DFT results

Crystal, Space group, System, experiment, Theory, Result
Ru₂As₃P, Pm, -, -, r2SCAN, frequency of the highest polar LO mode 427 cm-1
GaZn₂CuTe₄, I4̄2m, -, -, r2SCAN+rVV10, distance to the convex hull 5 meV per atom; atomisation energy per atom 2.99 eV per atom; D_calc 5.85 g/cc; energy of formation including the spin-orbit interaction -0.413 eV per atom
W₂ZrO₈, C2/m, 300 K, W2ZrO8 (P213): thermal conductivity = 0.8 W/(m K) (298 K), r2SCAN+rVV10, lattice heat conductivity 3.3 W m⁻¹ K⁻¹; lattice contribution to thermal conductivity in the isotopically pure limit 3.3 W m⁻¹ K⁻¹; lattice thermal conductivity at a grain size of 100 nm 2.6 W m⁻¹ K⁻¹; lattice contribution to the thermal diffusivity 1.5 mm²/s; volumetric heat capacity at constant volume 2.15 MJ/(m³ K); mode-heat-capacity-weighted average anharmonic linewidth as a percentage of frequency 3.9
AlGaCo₂, Fm3̄m, -, -, r2SCAN, ω_max 369 cm-1; first moment of the normalized phonon density of states 239 cm-1; Debye temperature θD from the average phonon frequency 458 K; width of the widest forbidden frequency range between phonon bands 54 cm-1; ZPVE 44.4 meV per atom; specific isochoric heat capacity cv at T = 298 K 0.414 J/(g K)
WZn₂MgN₄, I4̄2m, electrons in the conduction band, -, HSE06+SOC, thermopower at 900 K for a doping level of 1e+18 cm⁻³ -643 uV/K; thermopower at 900 K for a doping level of 1e+19 cm⁻³ -446 uV/K; thermopower at 900 K for a doping level of 1e+20 cm⁻³ -259 uV/K; thermopower at 900 K for a doping level of 1e+21 cm⁻³ -123 uV/K
PbZrO3, Amm2, holes, -, HSE06+SOC, thermopower at 900 K for a doping level of 1e+18 cm⁻³ 620 uV/K; thermopower at 900 K for a doping level of 1e+19 cm⁻³ 424 uV/K; thermopower at 900 K for a doping level of 1e+20 cm⁻³ 243 uV/K; thermopower at 900 K for a doping level of 1e+21 cm⁻³ 136 uV/K
Ta2Ge, I4/mcm, -, -, PBEsol+SOC, phonon energy at which the cumulative resistivity at 77 K reaches 50% of its total 11 meV
Ag2BeSnS4, I-42m, electrons, -, HSE06+SOC, thermopower at 600 K for a doping level of 1e+18 cm⁻³ -407 uV/K; thermopower at 600 K for a doping level of 1e+19 cm⁻³ -218 uV/K; thermopower at 600 K for a doping level of 1e+20 cm⁻³ -90 uV/K